Computed values

formula & symmetry & functional & result \\
\hline
ZnIrLa & P-6m2 & SOGGA & average DOS within approximately ±0.2 eV of the Fermi level 0.466 states/eV per atom; average v_F 4.252 10⁵ m/s; elastic stiffness c11 152.2 GPa; elastic stiffness c12 151.8 GPa; elastic stiffness c13 70.06 GPa; elastic stiffness c33 108.1 GPa \\
ZnPdRhIn & F-43m & r²SCAN+rVV10 & average volume per atom 15 Å³ per atom \\